{"compound": "orthorhombic Al7 Si17 Ti12", "space_group": "Amm2", "method": "PBEsol", "formation enthalpy [eV/atom]": -0.62}
{"compound": "Ta9W12SnBi", "space_group": "P4mm", "method": "r²SCAN", "formation enthalpy [eV/atom]": -0.06}
{"compound": "trigonal Cu6 Na1 O18 Rh9", "space_group": "P31m", "method": "r²SCAN", "formation enthalpy [eV/atom]": -0.87}
{"compound": "tetragonal Ga2 Os5 Si6", "space_group": "I4₁22", "method": "r2SCAN+rVV10", "formation enthalpy [eV/atom]": -0.41}
{"compound": "KNi2AlO6", "space_group": "P63/m", "method": "r2SCAN+U", "formation enthalpy [eV/atom]": -1.68}
{"compound": "trigonal Lu1 Te2", "space_group": "P3̄m1", "method": "vdW-DF-cx", "formation enthalpy [eV/atom]": -0.93}
{"compound": "orthorhombic Li2 Mg3 O6 Zr1", "space_group": "Fddd", "method": "HSE06", "formation enthalpy [eV/atom]": -2.79}
{"compound": "KTi2NbN4", "space_group": "P21/m", "method": "r²SCAN", "formation enthalpy [eV/atom]": -1.38}
{"compound": "rhombohedral Pb1 Sn1 Te2", "space_group": "R3̄m", "method": "r2SCAN+rVV10", "formation enthalpy [eV/atom]": -0.38}
{"compound": "triclinic Be1 C1 N2", "space_group": "P1̄", "method": "r²SCAN", "formation enthalpy [eV/atom]": -0.53}
{"compound": "monoclinic Ag2 Cd1 S3 Si1 Te1", "space_group": "Cm", "method": "r2SCAN+rVV10", "formation enthalpy [eV/atom]": -0.44}
{"compound": "rhombohedral Fe1 Ga2 Ni15 Sb2", "space_group": "R3̄m", "method": "r²SCAN", "formation enthalpy [eV/atom]": -0.16}
{"compound": "half-Heusler HfPtGe", "space_group": "F-43m", "method": "r²SCAN", "formation enthalpy [eV/atom]": -1.09}
{"compound": "rhombohedral Hf4 N8 Sc3", "space_group": "R3̄m", "method": "r2SCAN+rVV10", "formation enthalpy [eV/atom]": -2.01}
{"compound": "monoclinic Ce1 O16 Th7", "space_group": "C2/m", "method": "r²SCAN", "formation enthalpy [eV/atom]": -4.13}
{"compound": "orthorhombic Se3 Sr1 Zr1", "space_group": "Pnma", "method": "r²SCAN", "formation enthalpy [eV/atom]": -1.87}